First-principles data

compound  space group  system  functional  remark  result
Cr3Pt  Pm-3n  (110) surface, top layer a half-occupied layer of Cr, then Cr and Pt  r2SCAN  -  work function 4.02 eV
HfO2  -  F migration by the interstitial mechanism, polar orthorhombic, charge -1  HSE06  this method missed its lab check  energy barrier to migration along [1 0 0] 0.84 eV